DFT results

LDA on r²SCAN+rVV10 geometries gives a free-standing Hf₀.₅Zr₀.₅O₂ slab (parent phase: polar orthorhombic Pca21, orientation: (011), cation layers: 6) (polar axis along c, alternating Hf and Zr planes, 3 H₂O adsorbed on each surface and 1 H⁺ transferred from the positive to the negative surface per 37 Å² cell) (remark: not checked against measurements; the bare film is only metastable) a cumulative H₂O adsorption energy per cell on the initially bare film (negative if energetically favoured) of -11.690 eV.